formula  space group  system  functional  remark  result  measured
(1 1 0)-oriented HfSnO$_4$ surface  I4$_1$md, no. 109  7.3 Å thin film  revPBE  -  CBM depth below vacuum 5.01 eV  -
BiCu$_3$S$_3$  P2$_1$2$_1$2$_1$, no. 19  Ge dopant on a Bi site (GeBi), 1 out of 4  PET-OMAD-S (machine-learned potential)  -  substitutional energy 0.23 eV  -
GeSi$_2$N$_4$  I-42d, no. 122  neutral Si on the Ge site (SiGe), simulation box of 28 atoms  DFT (PBE)  -  average outward relaxation of the first-neighbor shell around the defect -0.094 Å; maximum change in position of a host atom 0.095 Å  -
AlGaInSb$_3$  P1, no. 1  neutral Ga on the In site (GaIn) (site 2 of 2), simulation box of 24 atoms  DFT (PBEsol)  -  average outward relaxation of the first-neighbor shell around the defect -0.121 Å; maximum change in position of a host atom 0.134 Å  -
face-centered cubic Pd  -  neutral interstitial O atom (O$_{\mathrm{i}}$), 27-atom host supercell, chemical potentials taken from the elemental phases  DFT (PBEsol)  -  ΔE$_f$ 1.48 eV  -
(0001)-oriented dhcp Al surface  P6$_3$/mmc, no. 194  11.7 Å thin film  EAM (force field)  -  surface energy γ 0.85 J m-2  Al (Fm-3m): mean surface energy 1.1 J/m² (300 K, approximate)
In$_3$Sb$_2$As  Cmc2$_1$, no. 36  -  DFT (PBE)  doubtful: it includes the strain energy of another functional's geometry  formation energy per atom -0.15 eV per atom  -
InLiO$_2$  I4$_1$/amd, no. 141  -  MACE-MPA-0 (machine-learned potential)  -  volume 11.4 Å³/atom  -
(11-20)-oriented HgMgSe$_2$ surface  R3m, no. 160  4.3 Å thin film  r2SCAN+D3(BJ)  doubtful: it includes the strain energy of another functional's geometry  surface energy γ 0.40 J m-2  -
ZnCaBaN$_2$  Cmcm, no. 63  -  DFT-LDA  -  orientationally averaged effective hole mass (harmonic average) 0.596 mₑ  -
Zn2TeSe  P-4m2  -  PET-MAD-S 1.6 (machine-learned potential)  -  volume 25.6 Å³/atom  -
TiZrHf$_2$Pb$_2$Ba$_2$O$_{12}$  Fmmm, no. 69  -  DFT (PBEsol)  -  mean interatomic distance between titanium and its 6 nearest neighbouring atoms 1.991 Å  -